Simulation summary

crystal, space group, method, result
Ti4Mn3Ga, Pmmm, r²SCAN, Ti 3d projected DOS at the Fermi level (states/eV per Ti atom) 0.63; Mn 3d projected DOS at the Fermi level (states/eV per Mn atom) 0.91; Ga 4s projected DOS at the Fermi level (states/eV per Ga atom) 0.024; Ga 4p projected DOS at the Fermi level (states/eV per Ga atom) 0.19
orthorhombic Ga3InSr, "Cmcm, orthorhombic", r²SCAN, Sr 4d projected DOS at the Fermi level (states/eV per Sr atom) 0.40; In 5s projected DOS at the Fermi level (states/eV per In atom) 0.067; In 5p projected DOS at the Fermi level (states/eV per In atom) 0.20; Ga 4s projected DOS at the Fermi level (states/eV per Ga atom) 0.021; Ga 4p projected DOS at the Fermi level (states/eV per Ga atom) 0.22
monoclinic Ag7Ge4Sr3, "C2/m, monoclinic", r²SCAN, Sr 4d projected DOS at the Fermi level (states/eV per Sr atom) 0.36; Ag 4d projected DOS at the Fermi level (states/eV per Ag atom) 0.068; Ge 4s projected DOS at the Fermi level (states/eV per Ge atom) 0.028; Ge 4p projected DOS at the Fermi level (states/eV per Ge atom) 0.66
rhombohedral CuMg4Pd2, "R-3m, rhombohedral", r²SCAN, Pd 4d projected DOS at the Fermi level (states/eV per Pd atom) 0.11; Cu 3d projected DOS at the Fermi level (states/eV per Cu atom) 0.051
Hf3CN2, Immm, r²SCAN, Hf 5d projected DOS at the Fermi level (states/eV per Hf atom) 0.38; C 2p projected DOS at the Fermi level (states/eV per C atom) 0.096; N 2p projected DOS at the Fermi level (states/eV per N atom) 0.098
orthorhombic Ge2HoNi, "Cmcm, orthorhombic", r²SCAN, Ho 5d projected DOS at the Fermi level (states/eV per Ho atom) 0.44; Ni 3d projected DOS at the Fermi level (states/eV per Ni atom) 0.44; Ge 4s projected DOS at the Fermi level (states/eV per Ge atom) 0.055; Ge 4p projected DOS at the Fermi level (states/eV per Ge atom) 0.21
orthorhombic Ga4ScZr, "Imm2, orthorhombic", r²SCAN, Sc 3d projected DOS at the Fermi level (states/eV per Sc atom) 0.69; Zr 4d projected DOS at the Fermi level (states/eV per Zr atom) 0.71; Ga 4s projected DOS at the Fermi level (states/eV per Ga atom) 0.025; Ga 4p projected DOS at the Fermi level (states/eV per Ga atom) 0.16
Sr2Zn3Al5, Ibam, r²SCAN, Sr 4d projected DOS at the Fermi level (states/eV per Sr atom) 0.42; Zn 3d projected DOS at the Fermi level (states/eV per Zn atom) 0.012; Al 3p projected DOS at the Fermi level (states/eV per Al atom) 0.38
tetragonal BLaNi2Ru, "P4/mmm, tetragonal", r²SCAN, La 5d projected DOS at the Fermi level (states/eV per La atom) 0.063; La 4f projected DOS at the Fermi level (states/eV per La atom) 0.019; Ni 3d projected DOS at the Fermi level (states/eV per Ni atom) 0.27; Ru 4d projected DOS at the Fermi level (states/eV per Ru atom) 0.26; B 2p projected DOS at the Fermi level (states/eV per B atom) 0.21
Sc2Co7, C2/m, r²SCAN, Sc 3d projected DOS at the Fermi level (states/eV per Sc atom) 0.55; Co 3d projected DOS at the Fermi level (states/eV per Co atom) 0.85
cubic FeGaMnNb, "F-43m, cubic", r²SCAN, Nb 4d projected DOS at the Fermi level (states/eV per Nb atom) 0.33; Mn 3d projected DOS at the Fermi level (states/eV per Mn atom) 0.18; Fe 3d projected DOS at the Fermi level (states/eV per Fe atom) 0.51; Ga 4s projected DOS at the Fermi level (states/eV per Ga atom) 0.009; Ga 4p projected DOS at the Fermi level (states/eV per Ga atom) 0.11
monoclinic Al3MgSc6, "P21/m, monoclinic", r²SCAN, Sc 3d projected DOS at the Fermi level (states/eV per Sc atom) 1.00; Al 3p projected DOS at the Fermi level (states/eV per Al atom) 0.28